Calculated properties

bare Ir(111), C atom (in C6H5CoO; bonded to O and Co, and to Ir of the surface) of the adsorbed product of the step CoCp(CO)2 → Co(C5H5)(CO)* + CO*, coverage 0.98 per nm²
functional: r2SCAN ΔSCF on r2SCAN+rVV10 geometries
remark: its lab check passed, but had no case like this; the product may have lower forms
core-level C 1s binding energy (from the Fermi level, calibrated to one measured line): 285.65 eV